When the B–Sc pair (neutral atoms, isolated) (lowest potential curve found, separated-atom asymptote set to zero) is calculated with scalar-relativistic ωB97M-V (remark: not checked against measurements), the energy relative to the separated atoms at R = 0.1 Å is 7851.7 eV, the energy relative to the separated atoms at R = 0.125 Å is 5527.4 eV, the energy relative to the separated atoms at R = 0.15 Å is 4095.1 eV, the energy relative to the separated atoms at R = 0.2 Å is 2452.3 eV, the energy relative to the separated atoms at R = 0.25 Å is 1560.1 eV and the energy relative to the separated atoms at R = 0.3 Å is 1035.1 eV. We ran r2SCAN-D4//ωB97X-D3(BJ) on the electron-attachment-induced cleavage of vapor-phase CH2FBr into neutral CH2F and the atomic bromine anion (remark: not checked against measurements) and found that its reaction threshold energy from thermochemistry at 0 K is -0.48 eV. We ran RPBE//rev-vdW-DF2 on the surface reaction CH2CHCH2(a) → CH2CHCH(a) + H(a) on the Si termination of CoSi2(111) in the presence of 16.1 preadsorbed Si atoms per nm² (periodic surface cell of 1.12 square nanometres) (remark: not checked against measurements) and found that its energy change of the surface reaction, each species adsorbed on its own is 0.10 eV. We ran RPBE on lutetium monosilicide (LuSi) (Cmcm) (remark: not checked against measurements) and found that its Fermi surface area (both spin channels included) is 18.9 Å⁻², its average Fermi velocity is 5.46 ×10⁵ m/s and its Fermi-level DOS per atom is 0.463 states/(eV atom). We ran PBEsol on r2SCAN+rVV10 geometries on V_O at the 180° (100) domain wall in orthorhombic Pca2_1 Hf0.5Zr0.5O2 (with the tetragonal pattern reversed and the polar layers in register, cations ordered in planes that alternate along c, charge +2, defect at (0.25, 0.25, 0.25) of the non-polar parent's cell, 4-fold O site, one defect per 51 Å² of wall) (remark: not checked against measurements; uncorrected for its images' field, which can attract the wall) and found that its absolute value of the defect energy difference between the two domains is 0.073 eV. When an interstitial Cu atom in tetraboron carbide (B4C) (Cm) is calculated with G0W0@r2SCAN + r2SCAN relaxation energies (remark: a lower state may be missing; less sure for a partly filled d or f shell; the host's gap may be too narrow; not converged with the cell's size; not checked against measurements), the (+/−) level relative to the valence band maximum is 3.08 eV. We ran rev-vdW-DF2//r2SCAN+rVV10 on the reaction O-H* + Ru(tmm)(CO)3 → O-Ru(CO)3(tmm·H)* (Ru(tmm)(CO)3 = tricarbonyl(trimethylenemethane)ruthenium) at a full inhibitor layer of 3-hexyne (bound by hexyne + H* → C6H11*; 2.7 per nm²), less one molecule per cell, on OH-terminated amorphous TiO2 (4.1 OH nm⁻²) (1.46 nm² periodic slab model) (remark: not checked against measurements; one patch of a glass that a learned potential made) and found that its transition-state energy relative to the separated reactants is 0.62 eV, its activation energy Ea referenced to the adsorbed state is 1.19 eV, its inhibitor-induced shift in transition-state energy (inhibited minus uninhibited surface, each at its best site) is 0.27 eV and its ΔEr for forming the adsorbed products from the non-interacting reactants is -0.56 eV. We ran ωB97M-V/SMD//B3LYP-D4 on the aqueous cleavage of the Zr-N bond of ZrF3-NHZr(OH)3 (a cluster model of the oxidised surface of a nitride of Zr) by HF (3 further explicit waters, etchant at 1 mol/L, a path on which the metal first binds the new group) (remark: this method missed its lab check; includes the metal's uptake of water; the metal may hold too few waters; forms with a further bridge, which can be much lower, were left out) and found that its Eel(reactant complex) − Eel(separated reactants) is -234.3 kJ/mol, its electronic energy of the first transition state (Zr-F bond formation) relative to the separated reactants is -212.8 kJ/mol, its electronic energy of the intermediate (bond intact, new non-water ligand on the metal) relative to separated reactants is -292.0 kJ/mol, its ΔE_elec of the Zr–N bond-breaking transition state TS2 vs. separated reactants is -227.4 kJ/mol and its ΔE_elec of the product complex vs. separated reactants is -323.6 kJ/mol. We ran rev-vdW-DF2 on Al(CH3)Cl2 on the (211) surface of rhodium (remark: some starts fell apart, so it may be short-lived) and found that its shortest adsorbate-to-substrate Al–Rh bond distance is 2.49 Å, its shortest adsorbate-to-substrate C–Rh bond distance is 2.18 Å, its shortest adsorbate-to-substrate Cl–Rh bond distance is 2.42 Å, its Al–C bond length in the adsorbate is 2.28 Å, its maximum C-H bond length within the adsorbate is 1.12 Å and its maximum Al-Cl bond length within the adsorbate is 2.33 Å. We ran HSE06 on hydrogen interstitial defect in amorphous In-Ga-Zn oxide of metal composition In:Ga:Zn = 2:3:1 (average of 4 sites, each coordinated by 2 In) (remark: a learned potential made the glass; not checked against measurements; in r2SCAN it would probably ionise first at some sites) and found that its ΔE‡ of the lowest-barrier H hop among metals, defect charge -1 is 1.08 eV. We ran rev-vdW-DF2 on the band of the Si-H stretch of SiH bonded to three Si (2 modes per cell) at the reacting site after the step Si2H6(g) → SiH3* + SiH3* (at two bonded surface atoms (bare Ge and bare Ge)) on otherwise H-passivated (110) surface of Si (slab model with a cell area of 1.3 nm²) (remark: the product may have lower forms) and found that its intensity-weighted mean harmonic frequency is 2088 cm^-1. When gaseous TaPhF4 (name: tetrafluoro(phenyl)tantalum) is calculated with ωB97X-D3(BJ), the net atomic charge of tantalum in the Hirshfeld scheme is 0.92 e, the Hirshfeld charge on the phenyl ligand is -0.05 e, the minimum Hirshfeld charge on a single F atom is -0.22 e and the Hirshfeld charge of the most positive fluorine atom is -0.21 e. We ran r2SCAN on planar-constrained hexagonal h-Al0.83Sc0.17N with 2.08% of the cations replaced by Y (cell and ions relaxed to zero stress, single Al39Sc8YN48 SQS cell) (remark: not checked against measurements) and found that its energy difference from the wurtzite phase, E − E_wurtzite is 157.2 meV per formula unit. We ran scalar-relativistic PBE0 on the Ag–Os pair (neutral atoms, isolated) (collision: head-on, energy: CM frame, electronic state: lowest found) (remark: not checked against measurements; lacks spin-orbit coupling, which matters here) and found that its minimum approach distance at an energy of 1 eV is 2.062 Å, its minimum approach distance at an energy of 3 eV is 1.941 Å, its minimum approach distance at an energy of 10 eV is 1.727 Å, its minimum approach distance at an energy of 30 eV is 1.479 Å and its minimum approach distance at an energy of 100 eV is 1.206 Å. We ran r2SCAN+rVV10 on tetragonal (P42/nmc) ZrO2 with uncompensated O vacancies on 3.12% of the O sites (constrained to polar-phase (111) (ε_biaxial = -2%), own most stable orientation, Zr32O62 per cell) (remark: this method missed its lab check) and found that its tr(ε^S)/3 (static, relative) is 35.5, its out-of-plane static permittivity at fixed strain, fourfold axis about 55° from the film normal is 36.5, its minimum principal value of the static relative permittivity tensor at fixed strain is 18.0, its median principal value of the static relative permittivity tensor, constant strain is 40.3 and its maximum principal static dielectric constant, strain-clamped is 48.2. When gaseous Al(N(CH3)2)(C2H5)2 is calculated with PBE0-D3(BJ), the Al-C bond length (central atom to ligand) is 1.966 Å, the Al-N bond length (central atom to ligand) is 1.782 Å, the net atomic charge of the central Al (IAO analysis) is 1.11 e and the net Bader charge on the Al center is 2.31 e. When a C atom (bonded to 2 O, and to 3 Ru of the surface) of intact adsorbed CO2 on bare Ru(0001) slab (surface coverage 0.99 nm⁻²) is calculated with PBEsol ΔSCF on r2SCAN+rVV10 geometries, the C 1s XPS peak position on a Fermi-referenced binding-energy scale calibrated with one measured line is 286.29 eV. When HfCp2Me2 adsorbed on β-Si3N4(0001) with 6.0 NH2 and 6.0 NH per nm² (molecularly adsorbed at 0.67 per nm²) is calculated with r2SCAN+rVV10, the adsorption-induced deformation energy of the surface is 0.02 eV, the deformation energy of the adsorbate is 0.06 eV, the interaction energy between the distorted adsorbate and distorted surface is -0.77 eV and the nonlocal dispersion contribution to the adsorption energy is -0.48 eV. When Si on Hf's site in monoclinic HfO2 (P21/c) (charge +1, spin 1/2, about C1 symmetry, nucleus: Hf with 7 O at 2.02 to 2.39 Å, 2.07 Å from the atom with the most spin) is calculated with HSE06 (remark: the isotropic part lacks core polarization), the principal component of A(¹⁷⁷Hf) with the smallest absolute value is -21.6 MHz, the ¹⁷⁷Hf A-tensor eigenvalue of intermediate magnitude is -22.5 MHz and the hafnium-177 hyperfine interaction tensor eigenvalue farthest from zero is -25.0 MHz. We ran r2SCAN ΔSCF on r2SCAN+rVV10 geometries on a surface Al atom (bonded to 3 O, and to F of the adsorbate; 0.4 Å above the adsorbate-free surface's top heavy atom; one of 2 alike) beside reacted NF3 (split into NO (with O from the slab, with no bond to the surface) and 3 × F (on Al)) on bare alpha-Al2O3 (0001) (surface coverage 0.73 nm⁻²) (remark: its lab check passed, but had no case like this; other products may be lower) and found that its ΔBE(Al 2p3/2) vs. the substrate peak is -0.52 eV, its initial-state contribution to the Al 2p3/2 core-level shift relative to the substrate peak is -1.07 eV and its Al 2p3/2 core-level shift from the substrate line (final-state part only) is 0.55 eV. When the gas-phase reaction AlMe2(OEt) → AlHMe2 + MeCHO is calculated with transition-state theory on ωB97M-V//PBE0-D3(BJ) (remark: not checked against measurements; the saddle lies below the separated products), the lg(k∞/s⁻¹) at T = 200 °C is -4.7, the lg(k∞/s⁻¹) at T = 300 °C is -1.5 and the lg(k∞/s⁻¹) at T = 400 °C is 0.7. When the reaction SiH3SiHSiH3* → SiH3SiH* + SiH3* on Si-terminated PtSi(011) (axes b < a < c) is calculated with optB88-vdW//rev-vdW-DF2 (remark: not checked against measurements), the energy change of the surface reaction, each species adsorbed on its own is -0.36 eV. When an isolated pair of neutral H and Pb atoms (lowest electronic state found, relative to the separate atoms) is calculated with scalar-relativistic CCSD(T) (remark: not checked against measurements; lacks spin-orbit coupling, which matters here), the energy relative to the separated atoms at R = 1 Å is 11.02 eV, the energy relative to the separated atoms at R = 1.1 Å is 6.014 eV, the energy relative to the separated atoms at R = 1.2 Å is 2.730 eV, the energy relative to the separated atoms at R = 1.3 Å is 0.586 eV, the energy relative to the separated atoms at R = 1.4 Å is -0.791 eV and the energy relative to the separated atoms at R = 1.5 Å is -1.649 eV. We ran HSEsol on Fe on Zn's site in wurtzite ZnO (P63mc) (in its lowest form at each charge) (remark: not checked against measurements) and found that its defect relaxation volume for q = 0 is 1.3 Å³, its biaxial strain coefficient of the formation energy, (001) plane, tensile strain positive, charge state q = 0 is -19 meV/%, its dE_f/dε for uniaxial stress ∥ [100] (ε > 0 in tension, q = 0, min. over orientations) is -9 meV/% and its strain sensitivity of the defect formation energy under [100] uniaxial tensile stress, signed maximum over orientations (q = 0) is 2 meV/%.